DFT results

GeSb2Se2Te2 (R3m), sheet, 1 layer by HSE06 hybrid DFT (remark: doubtful: the step to a band edge, which was taken from another method's bands, may not hold here) → ionisation energy 5.9 eV
In3Se2S (Cm), sheet, 1 layer by HSE06@PBE → computed lowest direct band-gap energy E_dir 2.541 eV
RuCuAl4 (R-3m), (11-20) surface, 8.1 Å film by DFT-LDA → density of states within about 0.2 eV of the Fermi energy 0.469 states/eV per atom
Mg4GeSiO8 (Ima2, No. 46) by MACE-MPA-0 (machine-learned potential) → E_form -2.7 eV atom⁻¹